{"compound": "1T-niobium ditelluride", "method": "r2SCAN", "calculated density [g/cm3]": 6.73, "E_hull (compound itself excluded from the hull) [meV atom⁻¹]": 35, "cohesive energy of the solid [eV atom⁻¹]": 4.17, "D(E_F) [per eV per atom]": 0.52, "experimental value": "NbTe2 (C2/m): density 7.6 g/cm³"}
{"compound": "germanium tetrafluoride", "space_group": "I-43m", "method": "r2SCAN, with polar phonons by Feynman's polaron", "electron large-polaron effective mass [m_e]": 1.387}
{"compound": "LiPdH2", "space_group": "R-3m", "method": "r2SCAN", "cell volume per atom [Å3/atom]": 8}
{"compound": "LiTi3N4", "space_group": "C2/m", "method": "r2SCAN", "shear modulus μ [GPa]": 186, "E [GPa]": 444}